MgZrPdZn (F4̄3m, cubic) by HSE06 (remark: doubtful: it includes the strain energy of another functional's geometry) -> enthalpy of formation -0.55 eV/atom
Sc₉In₃O₂ (P3̄m1, trigonal), point defect Br_O, 1 of 4 replaced by r²SCAN -> DOS near EF (about ±0.4 eV) 0.894 states/eV per atom
CoPdSb₂ (P3̄m1, trigonal) by HSE12 -> calculated band gap 0.00 eV
Mo₂CoNi₂Si₄ (P3̄m1, trigonal) by LDA -> DOS near EF (about ±0.2 eV) 0.980 states/eV per atom
Cs3ReO5 (Cmcm), N substituting for O (site 3 of 3), 1 in 20 by PBEsol -> calculated largest eigenvalue gap in the neighborhood of the Fermi level 1.424 eV, calculated gap between the highest occupied and lowest unoccupied levels 1.424 eV
WCo₃Al₂ (101) (P4/mmm, tetragonal), 7.9-Å-thick slab by optB88-vdW -> DOS near EF (about ±0.2 eV) 0.815 states/eV per atom
ScZrCoGe₂ (C2/m, monoclinic), point defect Ti_Sc, dopant: Ti, 16.7% by r2SCAN+rVV10 -> DOS near EF (about ±0.4 eV) 0.565 states/eV per atom
PtNi₅Al₆ (Pmmm, orthorhombic), point defect V_Ni⁰ (site 1 of 3), simulation box of 24 atoms by r2SCAN+rVV10 -> DOS near EF (about ±0.4 eV) 0.401 states/eV per atom
Si5C7 (Pmm2), neutral Si vacancy (site 2 of 5), 48-atom cell, Si-rich by r²SCAN -> energy of formation -1.01 eV
YUBi₂ (P4/mmm, tetragonal) by PBEsol+SOC -> calculated band gap 0.00 eV
Sc₅AuCu₄ (101) (P4/mmm, tetragonal), 12.7-Å-thick slab by r2SCAN+D3(BJ) -> DOS near EF (about ±0.2 eV) 0.683 states/eV per atom
MgHgSe₂ (Cm, monoclinic) by HSE06 -> calculated band gap 1.48 eV